Computed values

PBEsol run on monoclinic PtIrGeSi (Pm) finished: avg. NN distance at the Ir site (10 neighbors) = 2.656 Å
PBEsol run on CoIrNi2Ge4 (Pm) finished: avg. NN distance at the Ir site (10 neighbors) = 2.609 Å